Simulation summary

Q: What does HSE06 give for a nitrogen–silicon divacancy in β-Si3N4 (P63/m) (charge 0, spin 1/2, on the N site with 3 Si at a mean 1.73 Å, about Cs symmetry, nucleus: N with 2 Si at 1.71 Å, with the most spin)?
A: The a_iso(¹⁴N) is 39.3 MHz, the b(¹⁴N) in A∥ = a + 2b is 35.9 MHz, the ¹⁴N nuclear quadrupole coupling constant is 4.42 MHz, the electric field gradient asymmetry parameter is 0.56, the Voronoi atomic spin population ρ is 0.758 electrons and the s-orbital spin population in the atom's PAW sphere is 0.023 electrons.